Simulation summary

| Compound | Space group | Case | Theory | Remark | Result |
|---|---|---|---|---|---|
| ScAl7N8 | Cm | Cr on Sc's site | r2SCAN with HSE06 band edges | - | transition level ε(0/-1) measured from the VBM 4.15 eV; transition level ε(0/-1) measured down from the CBM 1.20 eV; transition level ε(-1/-2) measured from the VBM 5.18 eV; transition level ε(-1/-2) measured down from the CBM 0.17 eV |
| Ag2InGaTe4 | I-4 | Eu on Ag's site, site 2c at 0 0.5 0.25 | r2SCAN+rVV10 with HSE06 band edges | further charges may be stable | unpaired-electron count n<sub>unp</sub> at a net charge of +1 7 |